Formula  Space group  Theory  Result
MnPa2SeS4  C2/m  r2SCAN meta-GGA  zz component of the Mn electric-field-gradient tensor in its principal axis system -1.65 ×10²¹ V/m²; asymmetry parameter η of the Mn EFG tensor 0.32; magnitude of the Mn quadrupole coupling constant 13.1 MHz; highest-frequency Mn NQR line 3.87 MHz; zz component of the Se electric-field-gradient tensor in its principal axis system -8.63 ×10²¹ V/m²; asymmetry parameter η of the Se EFG tensor 0.12
Zr2N2Te  Immm  r2SCAN meta-GGA  electron effective mass me* along the b direction 0.31 m_0; electron effective mass along [100] 0.32 m_0